Computed values

DD-RSH-CAM with spin-orbit coupling predicts that Ag₄HgGe₂S₇ in Cc has a calculated energy by which the lowest direct gap exceeds the band gap with the DD-RSH-CAM functional of 0.07 eV.
DD-RSH-CAM with spin-orbit coupling gives beta-AgI in P63mc a calculated energy by which the lowest direct gap exceeds the band gap with the DD-RSH-CAM functional of 0.00 eV.
DD-RSH-CAM with spin-orbit coupling predicts that LiBaMgInSe₄ in I-4 has a calculated energy by which the lowest direct gap exceeds the band gap with the DD-RSH-CAM functional of 0.00 eV.
DD-RSH-CAM with spin-orbit coupling gives Li₂Ba₂AgAsTe₂ in P-3m1 a calculated energy by which the lowest direct gap exceeds the band gap with the DD-RSH-CAM functional of 0.10 eV.